## Re(0001) with 3.8 F per nm² on its terrace, etch step *ReF4 + *F → ReF5(g) (the Re is an adatom, and takes F from the terrace), 1.05 nm² cell
r2SCAN+rVV10 results
net Bader charge on the reacting F atom at the saddle point: -0.68 e

## MgF₂(110), ligand transfer F* + Si(CH3)3(NMe2) → NMe2* + SiF(CH3)3, which hands NMe2 to a top Mg atom (originally bonded to 5 F), in-plane supercell area: 1.58 nm2
r2SCAN+rVV10 results
net Bader charge on the reacting F atom at the saddle point: -0.92 e
net Bader charge on the reacting Si atom at the saddle point: 2.98 e
net Bader charge on the reacting N atom at the saddle point: -1.24 e